First-principles data

Task: estimate the HSE result for Sn3HfS5Se3 in No. 160.
Answer: formation energy from the elements -0.67 eV/atom

Q: What does r²SCAN give for Mg3BN3 in P4/mmm (+1.2% uniaxial strain along [001])?
A: The mean strain normal to the load axis is -0.198 %.

Task: estimate the GGA-PBEsol result for ordered In0.5Ga0.25Al0.25Sb0.75As0.25 in No. 1.
Answer: GH 26.36 GPa, aggregate Young's modulus Y (VRH) 67.34 GPa, Γ-point frequency of the computational cell's topmost phonon branch 324.7 cm^-1, formation energy referenced to the I-4 phases of In2GaAlAs4 and In2GaAlSb4 10.93 meV per atom, νH 0.277 and hardness (Vickers, empirical estimate) 3.981 GPa

Q: What does HSE give for Cu3ZrS4 in No. 215 (in the TiCu3S4 lattice)?
A: The calculated bandgap energy is 0.00 eV.

Q: What does DFT-LDA give for Ge3Si11 in No. 160 (+1.6% uniaxial strain parallel to [1-100])?
A: The calculated bandgap energy is 0.34 eV.

Q: What does HSE give for titanite (calcium titanium silicate) in No. 15?
A: The a is 6.596 Å, the lattice parameter b is 8.680 Å, the unit-cell edge length c is 7.043 Å, the volumetric mass density is 3.535 g/cm^3, the average distance from each atom to its closest neighbor is 1.767 Å and the conventional-cell β is 114.0 degrees.
When it is measured, the density is 3.53 g/cm³ (titanite, calculated from X-ray cell).

Task: estimate the TM result for AlHg2CuSe2S2 in No. 42 (remark: doubtful: the gap is so narrow that the bands may be inverted).
Answer: me* 0.06 m₀

Q: What does r²SCAN+rVV10 give for SrAuSn in P63/mmc?
A: The DOS within ~0.2 eV of EF is 0.787 states/eV per atom.

Q: What does GGA-PBEsol give for InGa4As2Sb3 in Imm2 (+1% biaxial strain in the (001) plane)?
A: The calculated bandgap energy is 0.00 eV.

Q: What does HISS give for Pt2YMg2 in No. 139 (remark: without LO-TO splitting)?
A: The highest phonon wavenumber at q = 0 (without LO–TO splitting) is 360 cm^-1.

Q: What does r²SCAN give for Cd5Mg2Se2Te5 in No. 160?
A: The formation energy from the elements is -0.77 eV/atom.

Task: estimate the r²SCAN+D3(BJ) result for AcHgO6I in P312.
Answer: cell volume per atom 15.6 Å³/atom